Relaxed structures from a DFT study of the reaction SiHCl2* → SiHCl* + Cl* (decomposition of an adsorbed fragment; the group's Cl moves to a surface Ge atom that is three or more bonds from its site, and its Si atom bonds to a surface Ge atom that is two bonds from its site) at the two atoms of one dimer (Ge-SiHCl2 and Ge-H) on otherwise clean Si(001)-2×1, with its top layer of Ge

They can include metastable forms and reference structures, such as a clean host or a free molecule. Learned potentials proposed many of the starting structures, and made any amorphous part.

A slab (Cl2Ge16H36Si97), relaxed in r2SCAN+rVV10 with the first 64 atoms held:
151
Lattice="15.3748 0 0 0 15.3748 0 0 0 25" pbc="T T F"
H 1.922 0.789 6
H 5.766 0.789 6
H 9.609 0.789 6
H 13.453 0.789 6
H 1.922 3.055 6
H 5.766 3.055 6
H 9.609 3.055 6
H 13.453 3.055 6
H 1.922 4.633 6
H 5.766 4.633 6
H 9.609 4.633 6
H 13.453 4.633 6
H 1.922 6.899 6
H 5.766 6.899 6
H 9.609 6.899 6
H 13.453 6.899 6
H 1.922 8.476 6
H 5.766 8.476 6
H 9.609 8.476 6
H 13.453 8.476 6
H 1.922 10.742 6
H 5.766 10.742 6
H 9.609 10.742 6
H 13.453 10.742 6
H 1.922 12.32 6
H 5.766 12.32 6
H 9.609 12.32 6
H 13.453 12.32 6
H 1.922 14.586 6
H 5.766 14.586 6
H 9.609 14.586 6
H 13.453 14.586 6
Si 1.922 1.922 6.968
Si 5.766 1.922 6.968
Si 9.609 1.922 6.968
Si 13.453 1.922 6.968
Si 1.922 5.766 6.968
Si 5.766 5.766 6.968
Si 9.609 5.766 6.968
Si 13.453 5.766 6.968
Si 1.922 9.609 6.968
Si 5.766 9.609 6.968
Si 9.609 9.609 6.968
Si 13.453 9.609 6.968
Si 1.922 13.453 6.968
Si 5.766 13.453 6.968
Si 9.609 13.453 6.968
Si 13.453 13.453 6.968
Si 0 1.922 8.327
Si 3.844 1.922 8.327
Si 7.687 1.922 8.327
Si 11.531 1.922 8.327
Si 0 5.766 8.327
Si 3.844 5.766 8.327
Si 7.687 5.766 8.327
Si 11.531 5.766 8.327
Si 0 9.609 8.327
Si 3.844 9.609 8.327
Si 7.687 9.609 8.327
Si 11.531 9.609 8.327
Si 0 13.453 8.327
Si 3.844 13.453 8.327
Si 7.687 13.453 8.327
Si 11.531 13.453 8.327
Si 7.653 0 9.697
Si 15.328 -0.001 9.686
Si 3.883 3.846 9.688
Si 7.655 3.844 9.686
Si 11.54 3.847 9.702
Si 15.34 3.841 9.689
Si 3.878 7.68 9.68
Si 7.653 7.683 9.683
Si 11.577 7.675 9.661
Si 15.354 7.686 9.676
Si 3.874 11.538 9.671
Si 7.662 11.534 9.67
Si 11.581 11.546 9.671
Si 15.352 11.536 9.687
Si 3.869 15.372 9.702
Si 11.544 15.37 9.696
Si 9.632 7.657 10.924
Si 9.626 11.565 10.926
Si 1.925 3.84 10.961
Si 9.583 3.862 11.005
Si 1.925 7.688 10.961
Si 1.934 11.532 10.965
Si 1.899 15.373 10.975
Si 9.594 15.361 11.002
Si 13.442 3.834 11.127
Si 5.777 3.851 11.13
Si 5.758 7.666 11.122
Si 13.462 7.685 11.093
Si 5.766 11.539 11.086
Si 13.463 11.553 11.121
Si 5.767 15.37 11.148
Si 13.438 15.37 11.127
Si 9.713 9.611 12.15
Si 1.921 1.925 12.31
Si 9.598 1.924 12.326
Si 1.949 5.76 12.282
Si 9.542 5.796 12.342
Si 1.985 9.612 12.288
Si 1.915 13.448 12.314
Si 9.599 13.431 12.341
Si 5.766 1.928 12.531
Si 13.442 1.918 12.533
Si 13.437 5.77 12.5
Si 5.751 9.619 12.453
Si 13.476 9.609 12.477
Si 5.758 13.429 12.532
Si 13.422 13.459 12.548
Si 5.776 5.76 12.56
Si 7.853 9.608 13.483
Si 0.077 5.8 13.746
Si 0.103 9.586 13.731
Si 11.466 9.614 13.702
Si 0.069 1.785 13.806
Si 11.448 1.784 13.822
Si 3.769 2.054 13.805
Si 7.754 2.053 13.825
Si 3.751 5.639 13.782
Si 11.432 5.814 13.772
Si 3.791 9.723 13.796
Si 3.764 13.313 13.807
Si 11.407 13.533 13.826
Si 0.06 13.592 13.809
Si 7.754 5.732 13.9
Si 7.735 13.344 13.861
Ge 0.993 3.798 14.635
Ge 10.532 3.806 14.649
Ge 1.002 11.586 14.635
Ge 2.917 15.372 14.609
Ge 8.653 0.019 14.671
Ge 3.24 7.677 14.92
Ge 0.747 7.695 15.034
Ge 8.312 7.833 15.025
Ge 10.805 7.751 15.024
Ge 8.413 11.339 15.05
Ge 10.898 11.517 15.001
Ge 0.534 0.001 15.414
Ge 3.369 3.855 15.426
Ge 8.166 3.86 15.441
Ge 3.38 11.515 15.429
Ge 11.036 15.355 15.424
H 6.022 9.675 16.287
H 11.401 7.763 16.438
H 11.444 11.439 16.434
H 0.191 7.701 16.461
Si 7.495 9.604 16.487
Cl 3.977 7.614 16.988
Cl 7.863 9.596 18.514

A slab (Cl2Ge16H34Si97), relaxed in r2SCAN+rVV10 with the first 64 atoms held:
149
Lattice="15.3748 0 0 0 15.3748 0 0 0 25" pbc="T T F"
H 1.922 0.789 6
H 5.766 0.789 6
H 9.609 0.789 6
H 13.453 0.789 6
H 1.922 3.055 6
H 5.766 3.055 6
H 9.609 3.055 6
H 13.453 3.055 6
H 1.922 4.633 6
H 5.766 4.633 6
H 9.609 4.633 6
H 13.453 4.633 6
H 1.922 6.899 6
H 5.766 6.899 6
H 9.609 6.899 6
H 13.453 6.899 6
H 1.922 8.476 6
H 5.766 8.476 6
H 9.609 8.476 6
H 13.453 8.476 6
H 1.922 10.742 6
H 5.766 10.742 6
H 9.609 10.742 6
H 13.453 10.742 6
H 1.922 12.32 6
H 5.766 12.32 6
H 9.609 12.32 6
H 13.453 12.32 6
H 1.922 14.586 6
H 5.766 14.586 6
H 9.609 14.586 6
H 13.453 14.586 6
Si 1.922 1.922 6.968
Si 5.766 1.922 6.968
Si 9.609 1.922 6.968
Si 13.453 1.922 6.968
Si 1.922 5.766 6.968
Si 5.766 5.766 6.968
Si 9.609 5.766 6.968
Si 13.453 5.766 6.968
Si 1.922 9.609 6.968
Si 5.766 9.609 6.968
Si 9.609 9.609 6.968
Si 13.453 9.609 6.968
Si 1.922 13.453 6.968
Si 5.766 13.453 6.968
Si 9.609 13.453 6.968
Si 13.453 13.453 6.968
Si 0 1.922 8.327
Si 3.844 1.922 8.327
Si 7.687 1.922 8.327
Si 11.531 1.922 8.327
Si 0 5.766 8.327
Si 3.844 5.766 8.327
Si 7.687 5.766 8.327
Si 11.531 5.766 8.327
Si 0 9.609 8.327
Si 3.844 9.609 8.327
Si 7.687 9.609 8.327
Si 11.531 9.609 8.327
Si 0 13.453 8.327
Si 3.844 13.453 8.327
Si 7.687 13.453 8.327
Si 11.531 13.453 8.327
Si 7.654 -0.001 9.698
Si 15.33 -0.001 9.684
Si 3.882 3.847 9.688
Si 7.655 3.844 9.684
Si 11.539 3.847 9.701
Si 15.341 3.842 9.69
Si 3.873 7.679 9.681
Si 7.65 7.683 9.682
Si 11.574 7.675 9.661
Si 15.355 7.686 9.677
Si 3.875 11.537 9.672
Si 7.666 11.535 9.672
Si 11.581 11.547 9.671
Si 15.354 11.535 9.689
Si 3.87 15.372 9.7
Si 11.542 15.369 9.697
Si 9.628 7.657 10.924
Si 9.629 11.565 10.933
Si 1.901 -0.001 10.972
Si 1.924 3.842 10.965
Si 9.582 3.861 11.002
Si 1.923 7.687 10.969
Si 1.935 11.528 10.97
Si 9.594 15.357 11.007
Si 13.439 -0.001 11.123
Si 13.442 3.834 11.124
Si 5.778 3.85 11.127
Si 5.754 7.665 11.119
Si 13.46 7.685 11.09
Si 5.769 11.542 11.084
Si 13.463 11.555 11.12
Si 5.767 15.371 11.146
Si 9.711 9.61 12.154
Si 1.92 1.923 12.308
Si 9.596 1.924 12.322
Si 1.952 5.764 12.295
Si 9.54 5.795 12.34
Si 1.991 9.605 12.303
Si 1.916 13.449 12.311
Si 5.753 9.619 12.447
Si 9.598 13.424 12.359
Si 5.765 1.928 12.529
Si 13.442 1.919 12.53
Si 13.43 5.771 12.496
Si 13.472 9.609 12.47
Si 5.757 13.432 12.53
Si 13.429 13.464 12.543
Si 5.778 5.758 12.556
Si 7.848 9.605 13.481
Si 0.088 9.584 13.736
Si 11.471 9.618 13.702
Si 0.069 1.785 13.802
Si 11.447 1.793 13.815
Si 3.768 2.056 13.802
Si 7.754 2.054 13.821
Si 3.761 5.628 13.784
Si 0.06 5.803 13.752
Si 11.428 5.819 13.771
Si 3.804 9.731 13.801
Si 3.764 13.313 13.804
Si 11.425 13.55 13.829
Si 0.063 13.596 13.805
Si 7.753 5.732 13.898
Si 7.726 13.343 13.869
Ge 0.983 3.801 14.631
Ge 10.53 3.812 14.645
Ge 0.994 11.584 14.63
Ge 2.918 15.373 14.604
Ge 8.65 0.019 14.668
Ge 3.285 7.675 14.917
Ge 0.769 7.696 15.024
Ge 8.311 7.831 15.024
Ge 10.805 7.755 15.023
Ge 8.408 11.337 15.05
Ge 10.897 11.527 14.993
Ge 0.535 0.003 15.412
Ge 3.36 3.851 15.428
Ge 8.164 3.86 15.44
Ge 3.374 11.52 15.43
Ge 11.033 15.37 15.419
H 6.006 9.676 16.223
H 11.399 7.76 16.438
Si 7.471 9.603 16.471
Cl 4.031 7.601 16.978
Cl 7.771 9.594 18.509

A slab (Cl2Ge16H34Si97), relaxed in r2SCAN+rVV10 with the first 64 atoms held:
149
Lattice="15.3748 0 0 0 15.3748 0 0 0 25" pbc="T T F"
H 1.922 0.789 6
H 5.766 0.789 6
H 9.609 0.789 6
H 13.453 0.789 6
H 1.922 3.055 6
H 5.766 3.055 6
H 9.609 3.055 6
H 13.453 3.055 6
H 1.922 4.633 6
H 5.766 4.633 6
H 9.609 4.633 6
H 13.453 4.633 6
H 1.922 6.899 6
H 5.766 6.899 6
H 9.609 6.899 6
H 13.453 6.899 6
H 1.922 8.476 6
H 5.766 8.476 6
H 9.609 8.476 6
H 13.453 8.476 6
H 1.922 10.742 6
H 5.766 10.742 6
H 9.609 10.742 6
H 13.453 10.742 6
H 1.922 12.32 6
H 5.766 12.32 6
H 9.609 12.32 6
H 13.453 12.32 6
H 1.922 14.586 6
H 5.766 14.586 6
H 9.609 14.586 6
H 13.453 14.586 6
Si 1.922 1.922 6.968
Si 5.766 1.922 6.968
Si 9.609 1.922 6.968
Si 13.453 1.922 6.968
Si 1.922 5.766 6.968
Si 5.766 5.766 6.968
Si 9.609 5.766 6.968
Si 13.453 5.766 6.968
Si 1.922 9.609 6.968
Si 5.766 9.609 6.968
Si 9.609 9.609 6.968
Si 13.453 9.609 6.968
Si 1.922 13.453 6.968
Si 5.766 13.453 6.968
Si 9.609 13.453 6.968
Si 13.453 13.453 6.968
Si 0 1.922 8.327
Si 3.844 1.922 8.327
Si 7.687 1.922 8.327
Si 11.531 1.922 8.327
Si 0 5.766 8.327
Si 3.844 5.766 8.327
Si 7.687 5.766 8.327
Si 11.531 5.766 8.327
Si 0 9.609 8.327
Si 3.844 9.609 8.327
Si 7.687 9.609 8.327
Si 11.531 9.609 8.327
Si 0 13.453 8.327
Si 3.844 13.453 8.327
Si 7.687 13.453 8.327
Si 11.531 13.453 8.327
Si 7.637 -0.001 9.695
Si 15.322 0.002 9.683
Si 3.894 3.847 9.693
Si 7.671 3.843 9.691
Si 11.561 3.849 9.703
Si 15.35 3.845 9.691
Si 3.855 7.681 9.679
Si 7.643 7.684 9.677
Si 11.568 7.673 9.665
Si 15.335 7.683 9.681
Si 3.888 11.538 9.678
Si 7.667 11.536 9.673
Si 11.594 11.544 9.666
Si 15.368 11.534 9.682
Si 3.865 15.372 9.696
Si 11.525 15.37 9.697
Si 9.612 7.648 10.921
Si 9.641 11.562 10.918
Si 1.897 0.005 10.963
Si 1.938 3.848 10.967
Si 9.607 3.854 11.005
Si 1.905 7.691 10.968
Si 1.946 11.536 10.968
Si 9.569 15.352 11.007
Si 13.421 0.008 11.115
Si 5.795 3.847 11.137
Si 13.462 3.849 11.134
Si 5.742 7.676 11.104
Si 13.444 7.671 11.109
Si 13.48 11.537 11.107
Si 5.779 11.551 11.105
Si 5.752 15.365 11.148
Si 9.701 9.607 12.137
Si 1.917 1.926 12.302
Si 9.597 1.915 12.33
Si 1.914 5.77 12.305
Si 9.598 5.786 12.345
Si 1.946 9.614 12.304
Si 9.535 13.415 12.346
Si 1.909 13.46 12.301
Si 5.762 1.924 12.535
Si 13.444 1.921 12.527
Si 5.76 5.778 12.54
Si 13.429 5.768 12.54
Si 5.75 9.61 12.452
Si 13.501 9.605 12.477
Si 13.458 13.459 12.502
Si 5.776 13.439 12.561
Si 7.85 9.613 13.488
Si 11.478 9.578 13.667
Si 0.07 1.797 13.797
Si 7.753 1.79 13.829
Si 3.76 2.057 13.801
Si 11.453 2.056 13.824
Si 3.758 5.645 13.801
Si 11.416 5.69 13.817
Si 0.065 5.904 13.799
Si 0.092 9.478 13.786
Si 3.794 9.75 13.8
Si 3.755 13.329 13.793
Si 11.443 13.435 13.754
Si 0.062 13.592 13.798
Si 7.739 5.859 13.873
Si 7.751 13.478 13.916
Ge 2.899 0.004 14.608
Ge 0.927 3.851 14.606
Ge 2.922 7.705 14.613
Ge 0.921 11.537 14.593
Ge 10.522 0.045 14.659
Ge 8.671 3.815 14.677
Ge 10.787 11.465 14.94
Ge 10.907 7.702 14.993
Ge 8.419 7.885 15.037
Ge 8.286 11.361 15.05
Ge 0.516 0.006 15.414
Ge 3.308 3.85 15.414
Ge 11.054 3.868 15.418
Ge 0.533 7.696 15.415
Ge 3.297 11.542 15.405
Ge 8.155 15.357 15.45
H 11.456 7.791 16.424
Si 7.785 9.58 16.677
Cl 11.675 11.415 16.947
Cl 5.762 9.462 17.102
H 8.478 9.598 17.993

A slab (Cl2Ge16H34Si97), relaxed in r2SCAN+rVV10 with the first 64 atoms held:
149
Lattice="15.3748 0 0 0 15.3748 0 0 0 25" pbc="T T F"
H 1.922 0.789 6
H 5.766 0.789 6
H 9.609 0.789 6
H 13.453 0.789 6
H 1.922 3.055 6
H 5.766 3.055 6
H 9.609 3.055 6
H 13.453 3.055 6
H 1.922 4.633 6
H 5.766 4.633 6
H 9.609 4.633 6
H 13.453 4.633 6
H 1.922 6.899 6
H 5.766 6.899 6
H 9.609 6.899 6
H 13.453 6.899 6
H 1.922 8.476 6
H 5.766 8.476 6
H 9.609 8.476 6
H 13.453 8.476 6
H 1.922 10.742 6
H 5.766 10.742 6
H 9.609 10.742 6
H 13.453 10.742 6
H 1.922 12.32 6
H 5.766 12.32 6
H 9.609 12.32 6
H 13.453 12.32 6
H 1.922 14.586 6
H 5.766 14.586 6
H 9.609 14.586 6
H 13.453 14.586 6
Si 1.922 1.922 6.968
Si 5.766 1.922 6.968
Si 9.609 1.922 6.968
Si 13.453 1.922 6.968
Si 1.922 5.766 6.968
Si 5.766 5.766 6.968
Si 9.609 5.766 6.968
Si 13.453 5.766 6.968
Si 1.922 9.609 6.968
Si 5.766 9.609 6.968
Si 9.609 9.609 6.968
Si 13.453 9.609 6.968
Si 1.922 13.453 6.968
Si 5.766 13.453 6.968
Si 9.609 13.453 6.968
Si 13.453 13.453 6.968
Si 0 1.922 8.327
Si 3.844 1.922 8.327
Si 7.687 1.922 8.327
Si 11.531 1.922 8.327
Si 0 5.766 8.327
Si 3.844 5.766 8.327
Si 7.687 5.766 8.327
Si 11.531 5.766 8.327
Si 0 9.609 8.327
Si 3.844 9.609 8.327
Si 7.687 9.609 8.327
Si 11.531 9.609 8.327
Si 0 13.453 8.327
Si 3.844 13.453 8.327
Si 7.687 13.453 8.327
Si 11.531 13.453 8.327
Si 7.638 -0.001 9.694
Si 15.323 0.001 9.684
Si 3.892 3.846 9.691
Si 7.671 3.843 9.691
Si 11.56 3.849 9.703
Si 15.348 3.845 9.691
Si 3.854 7.681 9.679
Si 7.644 7.684 9.677
Si 11.567 7.674 9.667
Si 15.334 7.684 9.682
Si 3.888 11.539 9.676
Si 7.669 11.535 9.674
Si 11.594 11.544 9.667
Si 15.367 11.533 9.683
Si 3.865 15.372 9.695
Si 11.529 15.37 9.697
Si 9.612 7.651 10.925
Si 9.642 11.561 10.921
Si 1.898 0.003 10.966
Si 1.936 3.846 10.965
Si 9.607 3.856 11.005
Si 1.904 7.689 10.968
Si 1.947 11.534 10.967
Si 9.572 15.356 11.002
Si 13.424 0.007 11.117
Si 5.793 3.846 11.133
Si 13.46 3.851 11.137
Si 5.741 7.675 11.1
Si 13.443 7.672 11.112
Si 13.48 11.536 11.111
Si 5.778 11.552 11.101
Si 5.752 15.367 11.145
Si 9.707 9.607 12.147
Si 1.916 1.925 12.302
Si 9.598 1.916 12.328
Si 1.91 5.767 12.304
Si 9.596 5.787 12.345
Si 1.946 9.612 12.304
Si 9.541 13.421 12.339
Si 1.914 13.457 12.304
Si 5.752 9.611 12.445
Si 5.763 1.925 12.533
Si 13.443 1.921 12.529
Si 5.755 5.776 12.534
Si 13.422 5.769 12.545
Si 13.501 9.605 12.484
Si 13.463 13.457 12.507
Si 5.777 13.442 12.555
Si 7.847 9.62 13.486
Si 11.479 9.577 13.682
Si 0.069 1.794 13.798
Si 7.753 1.796 13.825
Si 3.76 2.053 13.799
Si 11.451 2.059 13.825
Si 3.756 5.637 13.796
Si 11.407 5.697 13.827
Si 0.061 5.9 13.798
Si 0.096 9.479 13.791
Si 3.8 9.742 13.796
Si 3.762 13.323 13.795
Si 11.444 13.438 13.754
Si 0.071 13.584 13.803
Si 7.73 5.865 13.866
Si 7.753 13.489 13.901
Ge 2.902 -0.001 14.609
Ge 0.925 3.849 14.607
Ge 2.919 7.696 14.605
Ge 0.937 11.532 14.61
Ge 10.522 0.048 14.657
Ge 8.665 3.823 14.675
Ge 10.79 11.471 14.949
Ge 10.889 7.705 15.012
Ge 8.402 7.884 15.042
Ge 8.294 11.389 15.036
Ge 0.519 0.004 15.415
Ge 3.308 3.846 15.414
Ge 11.046 3.869 15.421
Ge 0.534 7.692 15.412
Ge 3.325 11.532 15.411
Ge 8.154 15.361 15.445
H 11.432 7.791 16.443
H 6.047 9.577 16.403
Si 7.535 9.609 16.523
Cl 11.683 11.434 16.95
Cl 7.992 9.614 18.529
